monoclinic PtPdSi2 (P21/m), (100) biaxial strain, ε = -1% / MACE-MPA-0 (machine-learned potential) / strain energy: 2.587 meV atom⁻¹ / avg. in-plane stress (+ = tension): -2.824 GPa
MgVF6 (C2/m) / DFT (r2SCAN) / unit cell dimension a: 17.14 Å / unit-cell parameter b: 5.447 Å / lattice parameter c: 7.497 Å / ρ_calc: 2.990 g/cm3 / mean nearest-neighbour (NN) spacing: 1.824 Å / conventional-cell β: 115.7 degrees
cubic Fe6Ga2N (Fm-3m) / revTPSS (remark: doubtful: it includes the strain energy of another functional's geometry) / formation energy: -0.11 eV/atom
trigonal W3S2Se2Te2 (P3m1), P = 0.5 GPa / r2SCAN+rVV10 / average electron effective mass: 0.58 m₀